Simulation summary

At the r²SCAN level, TiMo2Nb3C3 [R3] shows a mean atomic volume of 13.3 Å^3/atom.